When rhombohedral Y3Se2 (R-3c) is calculated with r2SCAN meta-GGA, the average volume per atom is 27.3 Å3/atom. We ran PBEsol+SOC on tetragonal Pu2Ni2In (P4/mbm) (remark: not the ground state) and found that its average DOS within approximately ±0.2 eV of the Fermi level is 2.675 states/eV per atom, its maximum site-projected spin moment is 4.510 μB and its maximum absolute site-resolved orbital moment m_orb is 2.622 μB.